Calculated properties

crystal  method  remark  result
hexagonal Re(10-11) on tetragonal ZnGeP2(110)  r2SCAN+rVV10 with HSE06 band edges  this method failed a lab check: a barrier's change between two metals on one substrate  electron injection barrier 0.967 eV; hole injection barrier 0.900 eV
orthorhombic Pd3S(111)/cubic CdS(100) interface  r2SCAN+rVV10  this method failed a lab check: work of separation  interface separation energy 1.65 J m-2